Simulation summary

When the recoil ejection of O from the surface of initially bare TiN(100), with N replaced by 2 O at 2.8 per nm² (individual trajectory of oxygen recoiling perpendicularly outward from the very top of the slab, initial kinetic energy 8.519 eV, 1 O–Ti bond to the surface, 0 K, 0.71 nm² cell) is calculated with r2SCAN molecular dynamics, the kinetic energy of the O along the normal (at 5.66 fs) is 5.73 eV, the kinetic energy of the O along the normal (at 12.96 fs) is 3.40 eV, the kinetic energy of the O along the normal (at 20.58 fs) is 2.29 eV, the kinetic energy of the O along the normal (at 31.89 fs) is 1.46 eV, the kinetic energy of the O along the normal (at 45.88 fs) is 1.03 eV and the kinetic energy of the O along the normal (at 59.19 fs) is 0.85 eV.
We ran harmonic transition-state theory on RPBE//rev-vdW-DF2 on the reaction Ru(PhEt)(chd)* → Ru(chd)* + PhEt* on Ru(10-11) (PhEt: ethylbenzene, chd: 1,3-cyclohexadiene) (remark: an adsorbed state has a lower form, perhaps behind a barrier; the path may rise further; only an estimate, as no saddle converged) and found that its log10 of the forward rate constant in s⁻¹ (200 °C) is 1.9, its log10 of the forward rate constant in s⁻¹ (300 °C) is 3.8 and its log10 of the forward rate constant in s⁻¹ (400 °C) is 5.2.
We ran LAK on r2SCAN geometries on an O atom (bonded to 3 Zn; to 4 Zn without the defect; 3.85 Å from the defect) at an O vacancy with one H 3.5 Å away (charge -1; as H on metal; the missing O was bonded to 1 In and 3 Zn; the metals nearest to the vacant site are In at 1.6 Å, Zn at 1.9 Å, Zn at 2.6 Å, Zn at 2.6 Å and Zn at 3.0 Å) in non-crystalline In-Zn oxide of metal composition In:Zn = 1:5 (remark: such values missed their lab check; a learned potential made the glass; metals trap two of the electrons, and in HSE06 such forms are almost never as stable as charge +1; includes a lasting rearrangement of the glass) and found that its quadrupole coupling C_Q of ¹⁷O is 3.45 MHz.
We ran r2SCAN ΔSCF on r2SCAN+rVV10 geometries on a C atom (bonded to O and 2 C, and to O of the surface) of intact adsorbed hexafluoroacetylacetone (enol) on C-type (bixbyite) In2O3(111) without adsorbates (0.56 nm⁻² coverage) (remark: its lab check passed, but had no case like this) and found that its core-level C 1s binding energy (from the vacuum level of the adsorbate-free surface, calibrated to one measured line) is 293.58 eV.
When magnesium aluminate [#227] (spinel structure, sheared along [11-2] on (111), with the other stress components free to relax) is calculated with RPBE (remark: the same calculation in r2SCAN missed its lab check; in r2SCAN an instability sets in before the peak), the ideal shear strength (first peak of the true stress) is 20.2 GPa.
When anatase TiO2 (101) (bulk I41/amd, free-standing slab, 6 cation layers) (2x1 cell, bare film, Zr-doped at 1 Ti sites, cell area 39 Å², dopants at the surface cation sites) is calculated with r2SCAN+rVV10 (remark: not checked against measurements; the k-mesh can miss a band edge), the ionisation energy (face near the dopants) is 7.84 eV, the ionisation energy (far face) is 7.69 eV, the electron affinity (face near the dopants) is 5.21 eV, the electron affinity (far face) is 5.07 eV and the computed band gap (counting any surface states) is 2.62 eV.
We ran rev-vdW-DF2 on an ordered monolayer of the amine C18H39N (R-NH2 → RNH2*, R = octadecyl) on bare rutile SnO2(110) (4.66 molecules per nm², 2 per cell) (remark: this kind of calculation missed its lab check; sensitive to the slab's thickness; not every molecule is bonded to the surface) and found that its monolayer thickness (from the uncoated surface's top atom to the molecules', not counting H) is 19.2 Å.
We ran HSE06-D3(BJ) on r2SCAN+rVV10 geometries on a parallel bilayer of CdI2-type ZnCl2 on GaS in AbbA AbC stacking (sites lettered from the bottom, anions in capitals, strained to a common lattice) (remark: not checked against measurements; sensitive to the layer spacing, which this method didn't relax) and found that its energy relative to AbbA BcA stacking is 65.46 meV per unit cell.
We ran DFT-PBEsol on W-site V impurity at the mixed dislocation (b = 1/2⟨111⟩, character angle 71°) in tungsten [#229] (b = 1/2⟨111⟩, ξ ∥ ⟨111⟩, (110) glide plane, defect repeated periodically every 8.2 Å along the line) and found that its distance from V to its nearest atom (at the core) is 2.42 Å, its Löwdin charge of V (at the core) is 0.28 e, its distance of its best site from the core's centre is 1.3 Å and its excess Voronoi volume of its best site in the clean core is -3.1 %.
When a-La2O3/a-HfO2 interface with a nearby oxygen vacancy (4-coordinated site (all La) in amorphous La2O3, 5.7 Å away from interface 1) is calculated with TASK (remark: one site in one model; the glass itself may hold the carrier; includes a wider rearrangement of the stack; not converged with the cell's size; the same calculation in HSE06 missed its lab check), the transition level above valence band of amorphous La2O3 (-1/-2) is 4.34 eV.
When Re-for-Ti substitution in amorphous Ti47N33O20 (avg. over sites) is calculated with PBEsol on r2SCAN geometries (remark: not checked against measurements; a learned potential made the glass; sites were chosen for an easy hop of the host's atom), the binding energy to a neighbouring Ti vacancy (positive if they attract) is -0.04 eV.
We ran G0W0@ωB97X-D3(BJ)//ωB97X-D3(BJ) on gaseous InHI2 (name: hydridodiiodoindium) and found that its binding energy of occupied level 1 (counted from the highest, with levels of like energy grouped) is 9.8 eV.
We ran r2SCAN+rVV10 on the reaction Al(CH3)3(g) → Al(CH3)2* + CH3* (dissociative adsorption; Al(CH3)2 goes to the N rest atom and CH3 to the Al adatom) at an adatom and the nearest rest atom (bare Al and bare N) on clean AlN(000-1) surface with aluminum adatoms in a (2×2) arrangement (1.00 nm² surface cell) (remark: other bonds change too) and found that its zero-point correction to the reaction energy (from the separated reactants to the product) is 0.01 eV.
When a Ti(Si)-H(i) pair in 4H-silicon carbide (Si site with quasi-cubic stacking, spin magnetic moments of 1 μB in the 0 charge state and 0 μB in the -1 charge state, with the 0 state in a metastable atomic configuration) is calculated with r2SCAN + one-dimensional multiphonon theory with HSE06 coupling (remark: one charge is never the lowest (negative U); from an extrapolated curve; near or past the s-wave limit, so it only shows fast capture; such values missed their lab check badly, and real capture can be far faster), the direct multiphonon capture cross-section at 300 K (hole capture at charge -1) is 1.1e-13 cm².
We ran r2SCAN+rVV10 on the reaction Si-O + CH3OH → Si-OCH3 + H-O of one molecule with one Si-O bond in B- and P-doped silica glass with B:P:Si = 3:2:14 (simulated as Si28B6P4O75) (at one 1.66 Å bond picked for a low transition state, with the attacked Si bonded to 4 O, and the leaving O to 1 P and 1 Si at an angle of 123° to the bond, at the transition state) (remark: the glass is a bond-switching model; other bonds change too; a higher saddle may lie on the way) and found that its distance from the attacked Si to the leaving O is 2.28 Å, its distance from the attacked Si to the molecule's O is 1.75 Å, its distance from the molecule's O to the transferred H is 1.01 Å and its distance from the leaving O to the transferred H is 2.33 Å.
When Sb on Zn's site in wurtzite ZnO [P63mc] (net spin 1 μB at charge +2 and 0 μB at charge +1) is calculated with HSE06 + one-dimensional multiphonon theory (remark: one charge is never the lowest (negative U); near or past the s-wave limit, so it only shows fast capture; such values missed their lab check badly, and real capture can be far faster), the direct multiphonon capture cross-section at 300 K (electron capture at charge +2) is 8.3e-13 cm², the direct multiphonon capture cross-section at 150 K (electron capture at charge +2) is 9.9e-13 cm², the direct multiphonon capture cross-section at 450 K (electron capture at charge +2) is 8.7e-13 cm², the direct multiphonon capture coefficient at 300 K (electron capture at charge +2) is 2e-05 cm³/s and the activation energy of the capture cross-section near 300 K (electron capture at charge +2) is 0.00 eV.
When an In atom (neighbours O at 2.09, 2.11, 2.15, 2.23 and 2.25 Å; nearest metal Zn at 3.19 Å; 4.91 Å from the defect) at an O vacancy holding one H (charge 0; as H on metal; the missing O was bonded to 1 In and 2 Ga; nearest metals Ga at 1.7 Å, Ga at 1.9 Å, In at 2.4 Å, Ga at 3.4 Å and Zn at 3.5 Å) in amorphous indium gallium zinc oxide with an atomic ratio of In:Ga:Zn = 1:4:1 is calculated with LAK on r2SCAN geometries (remark: a learned potential made the glass; it may ionize in a larger cell; this form is never the stable one in HSE06), the net s spin on the atom (in its PAW sphere) is 0.007 electrons, the net p spin on the atom (in its PAW sphere) is 0.002 electrons and the net d spin on the atom (in its PAW sphere) is 0.002 electrons.
When a C atom (bonded to H and 2 C, and to Mo of the surface; one of 2 alike) of intact adsorbed Ru(EtCp)2 on bare Mo(110) slab (0.89 nm⁻² coverage) is calculated with r2SCAN ΔSCF on r2SCAN+rVV10 geometries (remark: not checked against measurements; partly dissociated, with a bond stretched by over 18%), the core-level C 1s binding-energy shift (relative to C bonded to H, 2 C and Ru in gaseous Ru(EtCp)2, the lower in binding energy of 2 such, after adding the adsorbate-free surface's work function) is -1.42 eV, the initial-state part of the C 1s shift (relative to C bonded to H, 2 C and Ru in gaseous Ru(EtCp)2, the lower in binding energy of 2 such, after adding the adsorbate-free surface's work function) is 1.04 eV and the final-state (screening) part of the C 1s shift (relative to C bonded to H, 2 C and Ru in gaseous Ru(EtCp)2, the lower in binding energy of 2 such, after adding the adsorbate-free surface's work function) is -2.46 eV.
We ran r2SCAN on HSE06 geometries on Si on Y's site next to Zr on Y's site in cubic Y2O3 [Ia-3] (charge +1, spin 1/2, on the Y site with 6 O at a mean 2.28 Å and the Y site with 6 O at a mean 2.28 Å, about C1 symmetry, nucleus: Zr with 6 O at 2.05 to 2.76 Å, part of the defect and with the most spin) (remark: not checked against measurements; this charge is never the stable one) and found that its quadrupole coupling eQVzz/h of ⁹¹Zr is -52.4 MHz.
When an ordered monolayer of the aminosilane C10H17NSi (O-H* + R-SiMe2(NMe2) → O-SiMe2R* + HNMe2, R = phenyl) on hydroxylated α-phase Al2O3 (1-102) bearing 4.1/nm² terminal OH and 4.1/nm² bridging OH is calculated with optB88-vdW on rev-vdW-DF2 geometries (remark: this kind of calculation missed its lab check), the packing density with the lowest energy per molecule (out of 2.05 and 2.74) is 2.05 molecules/nm².
We ran DFT-HSE06 on Nb(Si) in beta-silicon nitride (charge -1, spin 1, about Cs symmetry, nucleus: Nb with 5 N at 1.96 to 2.60 Å, part of the defect and with the most spin) (remark: not checked against measurements) and found that its quadrupole coupling eQVzz/h of ⁹³Nb is 39.7 MHz and its field-gradient asymmetry η is 0.80.
When a C(O)-H(i) pair in ordered Hf0.5Zr0.5O2 [#7] (at an O site coordinated by 1 Hf and 2 Zr (mean distance 2.11 Å), magnetic moment 0 μB in charge state +1 and 1 μB in charge state 0) is calculated with DD-r2SCAN (remark: a lower electronic state was found; one charge is never the lowest (negative U); from an extrapolated curve; such values missed their lab check), the relaxation energy (charge 0, from the geometry of charge +1) is 3.15 eV.
We ran r2SCAN+rVV10//rev-vdW-DF2 on the reaction Ni(iPr-dad)* → Ni* + iPr-dad* on Al-terminated Ni2Al3(10-11) (iPr-dad: 1,4-diisopropyl-1,4-diazabutadiene) (remark: the same calculation in rev-vdW-DF2 missed its lab check; the barrier may be far too high, as the top wasn't joined to the reactant; no saddle, as the path falls straight to the products) and found that its energy of the proposed path's top above the adsorbed reactant is 0.60 eV.
We ran LC-ωPBE-D3(BJ)/SMD//B3LYP-D4 on the oxidation of the Ge–H bond in the Ge cluster model GeH(GeH3)2-H by Br2 in aqueous solution (3 additional explicit water molecules, 1 M etchant, single-step oxidation) (remark: this method missed its lab check; no saddle was found, so a constrained structure stands in for it) and found that its Gibbs energy of the transition state relative to the separated reactants (Ge-Br forms, H-Br forms, Ge-H breaks and Br-Br breaks, 25 °C) is 25.9 kJ/mol.
We ran r2SCAN+rVV10 on SrO-terminated tetragonal SrTiO3(001), hydroxylated with 3.3 two-Sr-bridging OH and 3.3 lattice OH per nm², with NH2 adsorbed (molecular adsorption, coverage 0.83 nm⁻²) (remark: the real surface's reconstruction is left out; the surface is metastable, as it has a lower form) and found that its deformation energy of the surface is 0.12 eV, its deformation energy of the adsorbate is 0.00 eV, its interaction energy of the deformed adsorbate and surface is -0.85 eV, its nonlocal dispersion term of the adsorption energy is -0.12 eV, its zero-point energy change on adsorption is 0.11 eV and its highest harmonic wavenumber of the adsorbate is 3426 cm-1.
We ran HSE06 on r2SCAN geometries on an H atom (neighbours Ga at 1.57 Å (which has 4 O); nearest O at 2.54 and 2.63 Å) at interstitial H (charge -1; as H on metal; nearest metals Ga at 1.6 Å, Ga at 2.7 Å, Ga at 2.9 Å, Zn at 3.2 Å and Zn at 3.4 Å) in amorphous indium gallium zinc oxide with an atomic ratio of In:Ga:Zn = 1:2:1 (remark: such values missed their lab check, which had only other elements; a learned potential made the glass; usually not the lowest form at this charge) and found that its quadrupole coupling C_Q of ²H is 0.075 MHz and its field-gradient asymmetry η is 0.05.
We ran HISS on interstitial H near the interface of HfO2 on Ge(001) (0.1 Å into the Ge from interface 2, the lower (001) face of Ge against HfO2, bonded to 1 O at charge +1, bonded to 1 O at charge -1) (remark: one site in one model; one charge is only metastable; includes a wider rearrangement of the stack; the H stays a proton, with its electrons on the stack's own atoms; its depth differs with its charge; the same calculation in HSE06 missed its lab check) and found that its transition level above valence band of Ge (+1/0) is 2.88 eV and its transition level above valence band of Ge (+1/-1) is 1.75 eV.
We ran DD-PBE0 on HSE06 geometries on Pd on Ga's site in zinc-blende GaAs [F-43m] (charge -1, spin 1, about C3v symmetry, nucleus: Ga with 4 As at 2.45 to 2.47 Å, 3.95 Å from the atom with the most spin, mean of 6 alike) (remark: the ground state is unsure; sensitive to the k-mesh) and found that its net spin on the atom (in its Voronoi cell) is 0.025 electrons.
When the gas-phase protolysis Cu(P(CH3)3)(acac) + HCOOH → Cu(P(CH3)3)(HCOO) + Hacac (Hacac: acetylacetone (enol), acac: acetylacetonate) is calculated with r2SCAN-D4//ωB97X-D3(BJ) (remark: the same calculation in ωB97M-V missed its lab check on transition metals' reaction enthalpies), the reaction enthalpy at 298 K is 11.8 kJ/mol.
We ran DFT-r2SCAN on AlSb (F-43m) with Si on 3.12% of the Sb sites (5.4×10²⁰ cm⁻³) (periodic array of neutral dopants, at the undoped r2SCAN+rVV10 lattice, no spin-orbit coupling) (remark: the same calculation in HSE06 missed its lab check) and found that its computed change in the band gap (undoped host with as many holes in jellium) is 0.017 eV, its optical effective mass (undoped host with as many holes in jellium) is 0.419 m_e and its unscreened plasma energy (undoped host with as many holes in jellium) is 1.33 eV.
When Bi(Hf) in monoclinic hafnia [#14] (charge 0, spin 1/2, about C1 symmetry, nucleus: Hf with 7 O at 2.03 to 2.24 Å, 3.93 Å from the atom with the most spin) is calculated with PBEsol on HSE06 geometries (remark: this charge is never the stable one; the isotropic part lacks core polarization), the isotropic ¹⁷⁷Hf hyperfine coupling a is 4.32 MHz and the axial ¹⁷⁷Hf hyperfine coupling b (A∥ = a + 2b) is 1.05 MHz.
We ran HSE06 ΔSCF on a Si atom (bonded to 1 O at 1.64 Å, 1 N at 1.71 Å and 2 Si at 2.29 to 2.34 Å; bonded to the added N; 2.5 Å into the Si from the interface) at a regular Si-Si bond with added NH (charge 0; 1.2 Å into the Si from the interface) in a stack of SiO2 on Si(001) (model 3) (remark: atoms' shifts narrowly missed their lab check; one small model of the interface; the frozen core made Si's shifts 12% too large in test molecules) and found that its core-level Si 2p binding-energy shift (relative to the mean line inside the Si without the defect) is 0.98 eV.